Computed values

Mg3AlGaS6 (No. 160) was studied in MACE-MPA-0 (machine-learned potential) (remark: without LO-TO splitting), where its highest Γ-point phonon frequency equals 423 1/cm.
Zr5Co (No. 123) (+1.5% shear, axes [100] and [001]) was studied in EAM (force field) (remark: without LO-TO splitting), where its highest Γ-point phonon frequency equals 213 1/cm.
Within r²SCAN+rVV10, SnSb2S2Te2 (No. 160) (ε_[1-100] = +1.6%, uniaxial) (remark: without LO-TO splitting) is found to have a highest Γ-point phonon frequency of 235 1/cm.
Within DFT-PBEsol, Cs2NaRhF6 (Fm-3m) (remark: without LO-TO splitting) is found to have a highest Γ-point phonon frequency of 510 1/cm.
Re6AlGe (Pm-3) was studied in HISS (remark: without LO-TO splitting), where its highest Γ-point phonon frequency equals 359 1/cm.
Within DFT-PBEsol, Ca2Co2Ge2C (No. 12) (remark: without LO-TO splitting) is found to have a highest Γ-point phonon frequency of 908 1/cm.
HfTi2S2Se4 (No. 156) was studied in rVV10 (remark: without LO-TO splitting), where its highest Γ-point phonon frequency equals 321 1/cm.
Within DFT-r2SCAN, RbYS2 (No. 194) (remark: without LO-TO splitting) is found to have a highest Γ-point phonon frequency of 313 1/cm.
SrHfN2 (No. 129) was studied in DFT-r2SCAN (remark: without LO-TO splitting), where its highest Γ-point phonon frequency equals 750 1/cm.
Sr4CdHgAs4 (No. 8) (+0.5% equibiaxial strain in (001)) was studied in DFT-HSE06 (remark: without LO-TO splitting), where its highest Γ-point phonon frequency equals 176 1/cm.
BaCa2MgSi2O8 (P-3) was studied in DFT-r2SCAN (remark: without LO-TO splitting), where its highest Γ-point phonon frequency equals 1006 1/cm.
YNiHgGe2 (No. 119) (constrained to the YNiHgSi2 lattice) was studied in SevenNet-l3i5 (machine-learned potential) (remark: without LO-TO splitting), where its highest Γ-point phonon frequency equals 308 1/cm.
Within DFT-r2SCAN, NbRu5Si4 (No. 123) (remark: without LO-TO splitting) is found to have a highest Γ-point phonon frequency of 460 1/cm.
BaCd3Te4 (No. 123) was studied in MACE-MPA-0 (machine-learned potential) (remark: without LO-TO splitting), where its highest Γ-point phonon frequency equals 159 1/cm.
LaAu2Zn2 (No. 139) was studied in DFT-HSE06 (remark: without LO-TO splitting), where its highest Γ-point phonon frequency equals 158 1/cm.
Within DFT-r2SCAN, Pb2Sn2HgS5 (No. 8) (+0.75% equibiaxial strain in (010)) (remark: without LO-TO splitting) is found to have a highest Γ-point phonon frequency of 326 1/cm.